Simulation summary

Calculations on Pb₇Tl₂Na₂Cs₄ [P1] with HSE06 hybrid DFT yield a calculated least direct gap of 1.14 eV.